Substitutional cobalt in hcp Ti (1 in 36) was studied in r2SCAN, where its ΔE_sub equals 0.76 eV.

Within vdW-DF2, substitutional oxygen on the sulfur site in Rb2Pt3S4 (space group Fmmm) (1 in 16) (remark: doubtful: it includes the strain energy of another functional's geometry) is found to have a ΔE_sub of 0.00 eV.

Within PET-OMat-S (machine-learned potential), Fe substituting for Ni in NiSi (space group Pmmn) (1 in 16) is found to have a ΔE_sub of 0.24 eV.

Substitutional copper on the bismuth site (7-fold site) in BiNbO4 (space group P-1) (1 in 4) was studied in r2SCAN, where its ΔE_sub equals 2.88 eV.

Substitutional phosphorus on the iridium site in IrO2 (space group P42/mnm) (1 in 8) was studied in r2SCAN (remark: doubtful), where its ΔE_sub equals -1.79 eV.

Within HSE06+D3(BJ), substitutional manganese on the tellurium site in hexagonal GaTe (1 in 16) (remark: doubtful: it includes the strain energy of another functional's geometry) is found to have a ΔE_sub of 2.53 eV.

Within rVV10, substitutional zirconium on the tantalum site (site 2 of 2) in Ta2WMoO11 (space group R3m) (1 in 4) is found to have a ΔE_sub of 1.07 eV.

Substitutional tellurium on the tungsten site in hexagonal WSi2 (1 in 9) was studied in r2SCAN, where its ΔE_sub equals 7.12 eV.

Within PET-MAD-S 1.6 (machine-learned potential), substitutional selenium on the tellurium site (site 1 of 2) in Y4SnPTe2 (space group P2/m) (1 in 8) is found to have a ΔE_sub of -0.49 eV.

Within r²SCAN+rVV10, substitutional hafnium on the titanium site (site 2 of 2) in Ti2WMoC3 (space group P1) (1 in 8) (remark: doubtful: it includes the strain energy of another functional's geometry) is found to have a ΔE_sub of 0.25 eV.

Within vdW-DF3-opt1, substitutional molybdenum on the vanadium site in NbVCu2Ge4 (space group P4mm) (1 in 4) (remark: doubtful: it includes the strain energy of another functional's geometry) is found to have a ΔE_sub of 0.36 eV.

Ta substituting for Ca (next to 6 Ge) in CaInGe (space group P63/mmc) (1 in 12) was studied in r²SCAN+SOC (remark: doubtful: it includes the strain energy of another functional's geometry), where its ΔE_sub equals 3.90 eV.

Within PBEsol, substitutional copper on the magnesium site in MgSc2SnO6 (space group R3) (1 in 4) is found to have a ΔE_sub of 5.33 eV.

Within r2SCAN, Li substituting for Ag in Pd6AgSb (space group P4/mmm) (1 in 4) is found to have a ΔE_sub of -0.79 eV.

Within r2SCAN, substitutional cobalt on the indium site in chalcopyrite AgInSe2 (1 in 8) is found to have a ΔE_sub of 1.65 eV.

Within N12, substitutional silicon on the arsenic site in Tl2BiAsTe4 (space group P2/m) (1 in 4) is found to have a ΔE_sub of 0.66 eV.

Within PET-MAD-S 1.6 (machine-learned potential), substitutional tungsten on the niobium site in ordered NbGa1.5Al1.5 (space group P-4m2) (1 in 8) is found to have a ΔE_sub of 1.29 eV.

Within optB88-vdW, substitutional silicon on the germanium site in Fe6GaGe (space group P4/mmm) (1 in 4) (remark: doubtful: it includes the strain energy of another functional's geometry) is found to have a ΔE_sub of -0.49 eV.

Within r²SCAN+D3(BJ)-ATM, substitutional yttrium on the niobium site (6-fold site) in Nb3B2 (space group P4/mbm) (1 in 18) (remark: doubtful: it includes the strain energy of another functional's geometry) is found to have a ΔE_sub of 2.53 eV.

Substitutional beryllium on the boron site in InAl2BP4 (space group Amm2) (1 in 4) was studied in r²SCAN+D3(BJ)-ATM, where its ΔE_sub equals -1.14 eV.

Substitutional copper on the cobalt site in CrCoPt2 (space group P4/mmm) (1 in 8) was studied in PBEsol (remark: doubtful), where its ΔE_sub equals -0.10 eV.

Within SevenNet-l3i5 (machine-learned potential), substitutional antimony on the sulfur site (next to 3 Cd and 1 Mg) in Mg2Cd3HgS6 (space group Cm) (1 in 18) is found to have a ΔE_sub of 2.28 eV.

Ag substituting for Pb (site 1 of 2) in Pb2ZrNbO6 (space group R3m) (1 in 8) was studied in r²SCAN+SOC (remark: doubtful: it includes the strain energy of another functional's geometry), where its ΔE_sub equals -0.21 eV.

Within PET-OMat-S (machine-learned potential), Co substituting for Cu in LaCuZnGa2 (space group I-4m2) (1 in 5) is found to have a ΔE_sub of 0.46 eV.

Ag substituting for Zn in chalcopyrite ZnSnP2 (space group I-42d) (1 in 8) was studied in r²SCAN+rVV10 (remark: doubtful: it includes the strain energy of another functional's geometry), where its ΔE_sub equals 1.67 eV.

Substitutional iron on the nickel site in Ir2CoNiAl4 (space group P4/mmm) (1 in 4) was studied in BLYP (remark: doubtful: it includes the strain energy of another functional's geometry), where its ΔE_sub equals 0.41 eV.

Bi substituting for Te (site 2 of 2) in Cd4STe3 (space group Amm2) (1 in 12) was studied in AM05 (remark: doubtful: it includes the strain energy of another functional's geometry), where its ΔE_sub equals 2.03 eV.

Within OFR2, substitutional cadmium on the silver site in La5Ag (space group P4/mmm) (1 in 4) (remark: doubtful: it includes the strain energy of another functional's geometry) is found to have a ΔE_sub of -0.15 eV.

Br substituting for O in cubic ReO3 (space group Pm-3m) (1 in 24) was studied in PBEsol (remark: doubtful), where its ΔE_sub equals 3.82 eV.

Substitutional boron on the silicon site in MgCu2SiS4 (space group Pmn21) (1 in 4) was studied in PBEsol+D3(BJ) (remark: doubtful: it includes the strain energy of another functional's geometry), where its ΔE_sub equals 1.21 eV.

Substitutional palladium on the tungsten site in tetragonal WO3 (space group P4/ncc) (1 in 8) was studied in HSE06 (remark: doubtful: it includes the strain energy of another functional's geometry), where its ΔE_sub equals 12.20 eV.

Within mBEEF, substitutional sulfur on the tellurium site in Sc6CuTe2 (space group P-62m) (1 in 6) (remark: doubtful: it includes the strain energy of another functional's geometry) is found to have a ΔE_sub of -0.28 eV.